Calculated properties

β-Si3N4 [P63/m], B on Si's site next to Hf on Si's site, charge 0, spin 1/2, about Cs symmetry, nucleus: Si with 4 N at 1.73 to 1.76 Å, 3.2 Å from the atom with the most spin, mean of 2 alike; PBEsol on HSE06 geometries; net spin on the atom (in its Voronoi cell) 0.002 electrons
zinc-blende GaAs [F-43m], Ga on As's site next to N on As's site, charge -1, spin 1/2, about C1 symmetry, nucleus: Ga with 4 Ga at 2.38 to 2.50 Å, part of the defect and with the most spin; HSE06 hybrid DFT; net spin on the atom (in its Voronoi cell) 0.242 electrons; net p spin on the atom (in its PAW sphere) 0.203 electrons; net d spin on the atom (in its PAW sphere) 0.015 electrons
Si (silicon), substitutional gold next to a vanadium interstitial defect, charge +1, spin 1/2, about C2v symmetry, nucleus: Si with 4 Si at 2.33 to 2.42 Å and 1 V at 2.47 Å, 2.47 Å from the atom with the most spin, mean of 2 alike; DD-PBE0 on HSE06 geometries (remark: the ground state is unsure; may be spin-contaminated); net spin on the atom (in its Voronoi cell) 0.036 electrons
hafnon (hafnium silicate), fluorine–titanium complex (F_O–Ti_Hf), charge 0, spin 1/2, about Cs symmetry, nucleus: Ti with 7 O at 2.01 to 2.33 Å, part of the defect and with the most spin; HSE06 hybrid DFT; net spin on the atom (in its Voronoi cell) 0.923 electrons; net s spin on the atom (in its PAW sphere) 0.005 electrons; net p spin on the atom (in its PAW sphere) 0.007 electrons; net d spin on the atom (in its PAW sphere) 0.892 electrons
3C-silicon carbide [F-43m, no. 216], iron substituting for silicon, 3C polytype, charge +1, spin 1/2, about D2d symmetry, nucleus: Si with 4 C at 1.88 to 1.91 Å, 3.1 Å from the atom with the most spin, mean of 8 alike; r2SCAN on HSE06 geometries (remark: the ground state is unsure; may be spin-contaminated); net spin on the atom (in its Voronoi cell) 0.002 electrons
alpha-alumina, lanthanum–oxygen complex (La_Al–O_i), charge -1, spin 1/2, about C1 symmetry, nucleus: La with 10 O at 2.16 to 2.97 Å, part of the defect, 2.44 Å from the atom with the most spin; HSE06 hybrid DFT (remark: this charge is never the stable one); net spin on the atom (in its Voronoi cell) 0.004 electrons; net p spin on the atom (in its PAW sphere) 0.001 electrons; net f spin on the atom (in its PAW sphere) 0.002 electrons
rutile TiO2 [P42/mnm], F on O's site next to Mg on Ti's site, charge 0, spin 1/2, about C1 symmetry, nucleus: F with 1 Mg at 2.01 Å and 2 Ti at 2.09 to 2.11 Å, part of the defect, 2.6 Å from the atom with the most spin; PBEsol on HSE06 geometries (remark: this charge is never the stable one); net spin on the atom (in its Voronoi cell) 0.000 electrons
α-quartz silica, aluminum–hafnium complex (Al_Si–Hf_Si), charge 0, spin 1/2, about C1 symmetry, nucleus: Si with 4 O at 1.60 to 1.62 Å, 5.46 Å from the atom with the most spin; DD-PBE0 on HSE06 geometries (remark: HSE06, which gave the structure, may spread the hole too far); net spin on the atom (in its Voronoi cell) 0.000 electrons
HfO2 [Pca21], Si on Hf's site next to interstitial H, charge 0, spin 1/2, about C1 symmetry, nucleus: Hf with 7 O at 2.09 to 2.28 Å, 3.29 Å from the atom with the most spin; HSE06 hybrid DFT (remark: this charge is never the stable one; the electron may be partly the host's own); net spin on the atom (in its Voronoi cell) 0.004 electrons; net d spin on the atom (in its PAW sphere) 0.003 electrons
zinc-blende SiGe, vanadium interstitial defect, an ordered alloy, charge 0, spin 1/2, about C3v symmetry, nucleus: Ge with 4 Si at 2.40 to 2.48 Å and 1 V at 2.78 Å, 2.78 Å from the atom with the most spin, mean of 3 alike; r2SCAN on HSE06 geometries (remark: the ground state is unsure); net spin on the atom (in its Voronoi cell) 0.040 electrons
zinc-blende GaP [F-43m], Cu on Ga's site, charge 0, spin 1, about C3v symmetry, nucleus: Ga with 4 P at 2.34 to 2.37 Å, 3.8 Å from the atom with the most spin, mean of 3 alike; DD-PBE0 on HSE06 geometries (remark: sensitive to the k-mesh); net spin on the atom (in its Voronoi cell) 0.011 electrons
zinc-blende InP [F-43m], vacancy of P next to interstitial H, charge +1, spin 1/2, about Cs symmetry, nucleus: P with 4 In at 2.56 Å, 6.54 Å from the atom with the most spin; r2SCAN on HSE06 geometries (remark: this charge is never the stable one); net spin on the atom (in its Voronoi cell) 0.014 electrons
wurtzite AlN [P63mc], O on N's site next to Zr on Al's site, charge 0, spin 1, about Cs symmetry, nucleus: Al with 4 N at 1.84 to 1.90 Å, 3.26 Å from the atom with the most spin, mean of 2 alike; PBEsol on HSE06 geometries (remark: the ground state is unsure); net spin on the atom (in its Voronoi cell) 0.015 electrons
cassiterite (tin dioxide), indium–niobium complex (In_Sn–Nb_Sn), charge +1, spin 1/2, about Cs symmetry, nucleus: Nb with 6 O at 1.90 to 2.05 Å, part of the defect, 5.02 Å from the atom with the most spin; DD-PBE0 on HSE06 geometries; net spin on the atom (in its Voronoi cell) 0.000 electrons
HfZrO4 (HZO) [Pc, no. 7], strontium–strontium complex (Sr_Hf–Sr_Hf), polar orthorhombic phase, Hf and Zr in alternate (001) planes, charge -1, spin 1/2, about C1 symmetry, nucleus: Zr with 7 O at 2.03 to 2.38 Å, 2.11 Å from the atom with the most spin; DD-PBE0 on HSE06 geometries (remark: this charge is never the stable one); net spin on the atom (in its Voronoi cell) -0.012 electrons
baddeleyite (zirconia), strontium–tantalum complex (Sr_Zr–Ta_Zr), charge -2, spin 1/2, about C1 symmetry, nucleus: Zr with 7 O at 2.06 to 2.27 Å, 3.42 Å from the atom with the most spin; r2SCAN on HSE06 geometries; net spin on the atom (in its Voronoi cell) 0.016 electrons